Si(110), with one H on each top Si atom, band of the antisymmetric deformation of CH3 bonded to Si (6 modes per cell) at the reacting site after the step Si-H* + SiMe3(NMe2) → Si-SiMe3* + HNMe2, 1.3 nm² cell
functional: GGA-PBEsol
remark: not checked against measurements; the product may have lower forms
infrared intensity I_⊥ (per cell, field perpendicular to the surface plane): 5.2 km/mol

(101)-oriented alpha-cristobalite SiO2 with 4.9 Q3 Si-OH surface sites per nm², band of the bend of OH bonded to Si (mixed with the motion of the slab's own bonds; Si-O stretch of OH bonded to Si; the lower in wavenumber of 2 such; 2 modes per cell) at the reacting site after the step O-HfCl3* + HCOOH → O-HfCl2(O2CH)* + HCl (earlier: HfCl4 binds at O-H and loses Cl as HCl), simulation cell of 1.6 nm²
functional: rev-vdW-DF2
remark: not checked against measurements; the product may have lower forms; less sure, as it couples to atoms that were held
infrared intensity I_⊥ (per cell, field perpendicular to the surface plane): 120 km/mol

amorphous InGaZnO4 with a surface OH density of 6.9 nm⁻², band of the Al-Cl stretch of Cl bonded to Al (one mode per cell) at the reacting site after the step O-AlCl2* + H2O → O-AlCl(OH)* + HCl (earlier: AlCl3 monomer binds at O-H and loses Cl as HCl), simulation cell of 1.2 nm²
functional: GGA-PBEsol
remark: not checked against measurements; one small patch, and a learned potential made the glass; the product may have lower forms; rough, from few k-points
in-plane IR intensity per cell (x + y): 59 km/mol

uncovered (0001) face of ruthenium, band of the bend of CH bonded to two C and Ru (mixed with the C-C stretch of CH bonded to two C and Ru; the 3rd highest in wavenumber of 7 such; one mode per cell) at the reacting site after the step C5H5* → C5H4* + H* (earlier: Cp is adsorbed alone), simulation cell of 1.0 nm²
functional: r²SCAN+rVV10
remark: not checked against measurements; the product may have lower forms
infrared intensity I_⊥ (per cell, field perpendicular to the surface plane): 0.1 km/mol